Computed values

LiTiO2 [Pmc21]
functional: r²SCAN
average 400–700 nm optical absorption per particle volume for a small spherical nanoparticle in water: 18.4 μm² per μm³

CaCu6O8 [Fm-3m]
functional: r²SCAN
average 400–700 nm optical absorption per particle volume for a small spherical nanoparticle in water: 19.4 μm² per μm³

Zr9S [Fddd], wavelength: 633, thickness: 10
functional: r²SCAN
average 400–700 nm optical absorption per particle volume for a small spherical nanoparticle in water: 14.0 μm² per μm³
average 700–1350 nm optical absorption per particle volume for a small spherical nanoparticle in water: 4.3 μm² per μm³
mean imaginary relative permittivity ε″ due to interband transitions in the 800–2500 nm range: 53.5

Y2RhAg [Fm-3m], wavelength: 633, thickness: 10
functional: GGA-PBEsol
average 400–700 nm optical absorption per particle volume for a small spherical nanoparticle in water: 21.7 μm² per μm³
average 700–1350 nm optical absorption per particle volume for a small spherical nanoparticle in water: 9.6 μm² per μm³
mean imaginary relative permittivity ε″ due to interband transitions in the 800–2500 nm range: 18.5

Fe3O2(O2)3 [R-3m]
functional: r²SCAN
average 400–700 nm optical absorption per particle volume for a small spherical nanoparticle in water: 23.4 μm² per μm³

Li2Bi2O5 [C2/m]
functional: r²SCAN
average 400–700 nm optical absorption per particle volume for a small spherical nanoparticle in water: 16.3 μm² per μm³

Ni2Rh2Ir [C2/m], wavelength: 633, thickness: 10
functional: r²SCAN
average 400–700 nm optical absorption per particle volume for a small spherical nanoparticle in water: 7.3 μm² per μm³
average 700–1350 nm optical absorption per particle volume for a small spherical nanoparticle in water: 1.7 μm² per μm³
mean imaginary relative permittivity ε″ due to interband transitions in the 800–2500 nm range: 102.0